First-principles data

Calculations on the N-Sn pair (NO–SnGa) in monoclinic Ga2O3 (charge 0, on the O site with 4 Ga at 1.87 to 2.07 Å and the Ga site with 6 O at 1.94 to 2.07 Å, atom: Ga with 5 O at 1.93 to 2.24 Å and 1 N at 1.96 Å, 2.0 Å from the defect) with PBEsol ΔSCF on r2SCAN geometries (remark: such values missed their lab check, which had only other elements) yield a gallium 2p core-electron binding energy minus its value at the same site in the defect-free lattice of -0.27 eV and a Ga 2p BE shift referenced to the mean over Ga sites in the pristine host of -0.33 eV.
With HSE06 ΔSCF on r2SCAN geometries, we obtain for a Ga atom (with a share of the trapped electrons; neighbours O at 1.89, 1.90 and 1.91 Å; nearest metal Zn at 2.46 Å; 2.65 Å from the defect) at interstitial H (charge -1; as a hydroxyl; nearest metals In at 2.6 Å, Zn at 2.6 Å, Ga at 2.7 Å, In at 2.7 Å and In at 2.7 Å) in amorphous form of InGaZnO4 (remark: not checked against measurements; a learned potential made the glass; metals trap two of the electrons, and in HSE06 such forms are almost never as stable as charge +1; without the cell's charged background, about 0.2 eV higher per unit of positive charge) an EB(Ga 2p) − ⟨EB(Ga 2p, defect-free film)⟩ of -0.44 eV.